We ran r2SCAN+rVV10 on t-ZrO₂ (P42/nmc) (epitaxial constraint: polar phase (101), biaxial strain +1%, orientation chosen by lowest energy for this phase) and found that its mean Born charge of zirconium is 5.43 e and its mean Born charge of oxygen is -2.72 e.
We ran r2SCAN+rVV10 on t-ZrO₂ (P42/nmc) with 3.12% N on the anion sites and 1.56% compensating O vacancies (per O site) (coherent with the polar phase's (001) plane at -2% biaxial strain, in its own energetically preferred orientation, Zr₃₂O₆₁N₂ simulation cell) and found that its mean Born charge of zirconium is 5.43 e, its mean Born charge of oxygen is -2.74 e and its mean Born charge of nitrogen is -3.38 e.